Computed values

r2SCAN meta-GGA gives InGa6Sn (space group Amm2, no. 38) a hyperbolic spectral bandwidth Δ(ħω) of 0.00 eV and an average interband ε₂ between 800 and 2500 nm of 82.
r2SCAN meta-GGA gives Ce2CS (space group R-3m, no. 166) a volume per atom of 21.3 Å^3/atom.
r2SCAN meta-GGA gives K4SrNp3O12 (space group Im-3m) a calculated fundamental gap including spin–orbit effects of 1.20 eV.
r2SCAN+U predicts that BiMnNbO5 (space group P-1, no. 2) has a shear modulus G of 26.6 GPa, an E of 67.7 GPa, a Poisson ratio (ν) of 0.27, a density ρ of 5.94 g cm⁻³, an inverse volume compressibility of 45.8 GPa and a universal anisotropy index A^U of 2.2.